HSE06 gives In incorporated on the Hf sublattice neighboring Lu incorporated on the Hf sublattice in monoclinic hafnium oxide (charge -1, spin 1/2, about C1 symmetry, nucleus: O with 1 Hf at 2.10 Å, 1 Lu at 2.23 Å and 1 In at 2.28 Å, with the most spin) (remark: this charge is never the stable one) a principal ¹⁷O hyperfine value (smallest in size) of 80.0 MHz, a principal ¹⁷O hyperfine value (middle in size) of 81.6 MHz, a principal ¹⁷O hyperfine value (largest in size) of -290 MHz and a core-polarization part of the isotropic ¹⁷O hyperfine coupling of 105 MHz.